Formula & Space group & Method & Result \\
\hline
Ba2Y3Si2O8F5 & Pba2 & r2SCAN shifted to the HSE06 gap & refractive index along the a axis at 589 nm 1.68; refractive index for 589 nm light polarised parallel to the b-axis 1.71; refractive index along the c axis at 589 nm 1.68 \\
BaLaCuS3 & Pnma & r2SCAN+rVV10 shifted to the HSE06 gap & refractive index along the a axis at 589 nm 2.46; refractive index for 589 nm light polarised parallel to the b-axis 2.60; refractive index along the c axis at 589 nm 2.62 \\
PSeBr & P21/c & r2SCAN+rVV10 shifted to the HSE06 gap & refractive index along the a axis at 589 nm 2.42; refractive index for 589 nm light polarised parallel to the b-axis 2.68; index of refraction at 589 nm for light polarized perpendicular to the ab-plane 2.76 \\
InRhF6 & C2/m & r2SCAN+rVV10 shifted to the HSE06 gap & refractive index for 589 nm light polarised parallel to the b-axis 1.61; refractive index at 589 nm in a direction 37° from the a axis 1.68; n(589 nm) at 50° from c 1.75 \\